Simulation summary

With r²SCAN, we obtain for orthorhombic In2SnO5 in Cmcm, orthorhombic a NN Sn–O separation of 1.99 Å and a NN In–O separation of 2.08 Å.

Calculations on orthorhombic ZrTe5 in Cmcm, orthorhombic with r²SCAN+rVV10 yield a smallest tellurium–tellurium separation d_min of 2.75 Å and a NN Zr–Te separation of 2.96 Å.

Calculations on orthorhombic LaAsS in Pnma, orthorhombic with r²SCAN yield a smallest arsenic–arsenic separation d_min of 2.56 Å and a NN La–S separation of 2.93 Å.

Calculations on tetragonal Pb2ZrTiO6 in I4mm, tetragonal with r²SCAN yield a NN Ti–O separation of 1.81 Å, a NN Zr–O separation of 1.93 Å and a NN Pb–O separation of 2.53 Å.